Simulation summary

Ca₂CuIrO₆ [P1̄] by r2SCAN+U => ⟨q_Bader⟩(Ca) 1.61 e, ⟨q_Bader⟩(Cu) 1.24 e, ⟨q_Bader⟩(Ir) 2.23 e, ⟨q_Bader⟩(O) -1.12 e
Pd5Si [Cm] by r2SCAN meta-GGA => ⟨q_Bader⟩(Pd) -0.21 e, ⟨q_Bader⟩(Si) 1.04 e
Ba₃PdAs₄ [Immm] by r2SCAN+rVV10 => ⟨q_Bader⟩(Ba) 1.30 e, ⟨q_Bader⟩(Pd) -0.29 e, ⟨q_Bader⟩(As) -0.90 e
BaAg6Al4 [P-6m2] by r2SCAN meta-GGA => ⟨q_Bader⟩(Ba) 1.22 e, ⟨q_Bader⟩(Ag) -0.75 e, ⟨q_Bader⟩(Al) 0.82 e